First-principles data

crystal, case, functional, result
benzene adsorbed on bare Ru(0001), "molecular adsorption, coverage 0.99 nm⁻²", r2SCAN+rVV10, d_min(C_ads-Ru_surf) 2.15 angstrom; largest C-C bond length change upon adsorption 0.049 angstrom; largest change in d(C–H) from the free to the adsorbed molecule 0.011 angstrom
"(2,4-dimethylpentadienyl)(ethylcyclopentadienyl)ruthenium adsorbed on bare RuO2(110)", "molecular adsorption, coverage 0.85 nm⁻²", rev-vdW-DF2, d_min(C_ads-Ru_surf) 2.24 angstrom
"CH3C(CH2)CH2 on CsCl-structured RuSi(110), mixed Ru/Si termination", -, rev-vdW-DF2, "d_min(C–Ru), adsorbate C to surface Ru 2.26 angstrom; maximum C-C bond length within the adsorbate 1.50 angstrom"
CpH adsorbed on bare RuAl(110), "molecular adsorption, coverage 1.00 nm⁻²", rev-vdW-DF2, d_min(C_ads-Ru_surf) 2.21 angstrom